At the harmonic transition-state theory on r2SCAN+rVV10//rev-vdW-DF2 level, the reaction Rh(CH2CHCHCH2)(Cp)* + O* → Rh(CH2CHCHCH2)* + cyclo[CH(O)CHCHCHCH]* on Rh(100) (remark: the same calculation in rev-vdW-DF2 missed its lab check on barriers; an adsorbate's ring lies on the surface, and has nearly left its metal; only an estimate, as no saddle converged) shows a log10 k<sub>fwd</sub> (s⁻¹ per site, unit coverages) at 200 °C of -7.5, a log10 k<sub>fwd</sub> (s⁻¹ per site, unit coverages) at 300 °C of -3.9 and a log10 k<sub>fwd</sub> (s⁻¹ per site, unit coverages) at 400 °C of -1.4.

At the DFT (r2SCAN) level, He trapped at a vacancy of Al in TiAl<sub>3</sub> (titanium trialuminide) (I4/mmm) (the lowest of the inequivalent Al sites) (remark: not checked against measurements) shows a common logarithm of the vacancy content per matrix atom that puts half of the He in He–vacancy complexes at 100 °C of -36.0, a common logarithm of the vacancy content per matrix atom that puts half of the He in He–vacancy complexes at 400 °C of -20.4 and a common logarithm of the vacancy content per matrix atom that puts half of the He in He–vacancy complexes at 800 °C of -13.2.

According to r2SCAN+rVV10, layered hexagonal (held flat) GaN with Zn on 16.7% of the cation sites and Ti on 16.7% of the cation sites (clamped to the wurtzite phase's (0001) plane at +2% biaxial strain, one quasi-random Ga32Zn8Ti8N48 cell) has a Ga effective coordination number of 3.3, an average bond length of Ga of 1.902 Å, a Zn effective coordination number of 3.3, an average bond length of Zn of 1.963 Å, a Ti effective coordination number of 3.8 and an average bond length of Ti of 1.929 Å.

At the HISS level, N-doped amorphous Ga-Zn-O (one N_O, Ga:Zn = 1:2) (at an O site originally bonded to Ga at 1.85 Å, Zn at 2.01 Å, Zn at 2.01 Å, Zn at 2.10 Å, Fermi level at the conduction band minimum, against ½N2 and ½O2) (remark: a learned potential made the glass; not checked against measurements, and a related check on crystals missed; one site in one model; may include the glass's own relaxation) shows an E^f (q = +1) of 7.01 eV and an E^f (q = -1) of 2.87 eV.

According to PBEsol on HSE06 geometries, the Mn<sub>Ga</sub>–V<sub>N</sub> center in GaN (gallium(III) nitride) (charge +1, spin 2, about Cs symmetry, nucleus: Ga with 4 N at 1.94 to 1.98 Å, 3.19 Å from the atom with the most spin, mean of 2 alike) has a C<sub>Q</sub>(⁶⁹Ga) of 9.28 MHz and a site spin magnetisation (Voronoi-cell integration) of 0.012 electrons.

According to RPBE//rev-vdW-DF2, the reaction Pt(MeCp)(CH3)3* + H* → Pt(CH3)3* + MeCpH* on Pt(111) (MeCpH: 1-methylcyclopentadiene) (remark: only an estimate, as no saddle converged) has a transition-state energy relative to the separately adsorbed reactants of 1.05 eV.

According to optB88-vdW//rev-vdW-DF2, the reaction Ni(CH2CHCH2)(Cp)* → Ni(cyclo[CCHCHCHCH])(CH2CHCH2)* + H* on Ni-terminated δ-Ni2Si(100) (axes b < a < c) precovered with 22.9 Ni per nm² (1.05 nm² cell) (remark: the same calculation in rev-vdW-DF2 missed its lab check on clean surfaces' barriers; the program warned about an electronic state) has a transition-state energy referenced to the vapour-phase reactant of -3.06 eV and a ΔE<sub>TS</sub> relative to the clean surface (gas-phase reference for both) of -1.46 eV.

According to HSE06-D3(BJ)//r2SCAN+rVV10, the reaction O-Ta(NMe2)4* + NH2 → O-Ta(NMe2)3(NMeCH2)* + NH3 (hydrogen abstraction by a radical; following O-H* + Ta(NMe2)5 → O-Ta(NMe2)4* + HNMe2; the grafted Ta is bonded to one O of the surface) on (101) surface of α-cristobalite SiO<sub>2</sub> with 4.9 Q³ silanols per nm² (1.63 nm² cell) has a slab LUMO energy relative to vacuum after the reaction step (any gaseous product removed) of -1.59 eV.

According to DFT (LDA), charge-compensated Zn-doped tetragonal Hf<sub>0.5</sub>Zr<sub>0.5</sub>O<sub>2</sub> (P42/nmc) with Zn on 3.12% of cation sites and vacancies on 1.56% of O sites (clamped to the polar phase's (001) plane at -2% biaxial strain, in its own lowest orientation, one quasi-random Zr16Hf15ZnO63 cell) (remark: the same calculation in r2SCAN+rVV10 missed its lab check) has an energy relative to the polar orthorhombic Pca2_1 film of 11.0 meV per formula unit.

At the DFT (r2SCAN) level, diffusion of interstitial B in Ti<sub>2</sub>N (dititanium nitride) (P4<sub>2</sub>/mnm) (at the highest saddle for diffusion along [001], B next to 4 Ti and 4 N) shows a net Bader charge of boron of -1.55 e and a B Bader volume of 13.3 Å³.

At the ωB97M-V//r2SCAN+rVV10 level, the ligand transfer Cl* + Zn(CH3)2 → CH3* + ZnCl(CH3), which hands CH3 to a top Hf atom (originally bonded to 4 O and 3 Cl) on Cl-covered monoclinic HfO<sub>2</sub>(-111), 9.2 Cl atoms/nm² (1.31 nm² cell) (remark: not checked against measurements; a far lower form of the product probably exists; includes the strain of a crowded layer) shows a ΔE from separated reactants to adsorbed products, prior to desorption of 0.51 eV.

According to r2SCAN ΔSCF, a Ga atom (with a share of the trapped electrons; neighbours O at 1.88, 1.96, 2.00 and 2.22 Å; nearest metal In at 2.86 Å; 1.57 Å from the defect) at an O vacancy with one H 2.1 Å away (charge -1; as H on metal; the missing O was bonded to 2 In and 1 Ga; the metals nearest to the vacant site are Ga at 1.6 Å, In at 2.0 Å, In at 2.2 Å, In at 3.7 Å and Ga at 3.7 Å) in amorphous indium gallium oxide with an atomic In:Ga ratio of 1:1 (remark: not checked against measurements; a learned potential made the glass; it may ionize in a larger cell; metals trap two of the electrons, and in HSE06 such forms are almost never as stable as charge +1; without the cell's charged background, about 0.2 eV higher per unit of positive charge) has a Ga 2p binding energy relative to the average for gallium in the defect-free film of -0.88 eV.